CdSnO3 [C2/m], (100) surface, 5.8 Å film; GGA-PBE; surface energy per unit area 0.67 J/m^2
SnPtSSe$_{3}$ [P3m1], Sn$_{\mathrm{S}}^{0}$, 24-atom simulation cell, with respect to the elemental phases; GGA-PBE (remark: doubtful: it includes the strain energy of another functional's geometry); formation energy 1.39 eV
AlAs, (110) surface, 8.1-Å-thick slab; GGA-PBE; mean NN distance 2.457 Å; slab thickness d between the centres of the outermost atoms 6.566 Å; closest atom–atom distance 2.446 Å
R8 Ge [R-3]; GGA-PBEsol; a 9.862 Å; unit-cell parameter c 5.864 Å